First-principles data

crystal	space group	method	remark	result
Fe$_3$TeO$_6$	R$\bar{3}$	CHGNet 0.3.0 (machine-learned potential)	not the ground state; doubtful: it relaxed to a cell whose proportions differ from the given one's by over 8%	volume 12 Å³ per atom
In5PAs4	R3m	PBE0	-	calculated band gap 0.9 eV